Simulation summary

We ran r²SCAN on the 197Au Mössbauer effect in tetragonal InAu2Sc (P4/mmm) and found that its quadrupole splitting (Au) is -0.77 mm/s, its field gradient Vzz (Au) is -7.28 ×10²¹ V/m² and its field gradient's asymmetry (Au) is 0.00.
When the 197Au Mössbauer effect in tetragonal AlAu2Cu4 (I4/mmm) is calculated with r²SCAN, the quadrupole splitting (Au) is 1.92 mm/s, the field gradient Vzz (Au) is 17.7 ×10²¹ V/m² and the field gradient's asymmetry (Au) is 0.34.
We ran r2SCAN+rVV10 shifted to the HSE06 gap on hexagonal AgTl3I5 (P-62c) and found that its refractive index at 589 nm is 2.57.
We ran r2SCAN+rVV10 on the AgMg (110)–Mo2C (101) interface and found that its work of separation is 2.34 J/m², its work of adhesion (at most twice the metal's surface energy) is 2.18 J/m² and its contact angle is 0 degrees.
When Cs3Ge2H4 (C2/c) is calculated with r2SCAN+rVV10, the nearest neighbours (Ge–H) is 1.61 Å and the nearest neighbours (Cs–H) is 2.96 Å.
We ran HSE06 + SOC on hole transport in trigonal Zn4MgS5 (P3m1) and found that its highest power factor over relaxation time (with a coefficient of at least 100 microvolt per K, 300 K) is 4.0 ×10¹⁰ W/(m K² s).
We ran r2SCAN + SOC on tetragonal RuCrSrP2 (I-4m2) and found that its orbital moments (spins along c, Cr) is 0.017 μB and its orbital moments (spins along a, Cr) is 0.007 μB.
We ran r²SCAN on the V(Ga)^{0} defect in beta-silver gallium oxide (μ_Ga at the Ga-rich limit) and found that its unrelaxed formation energy is 9.81 eV.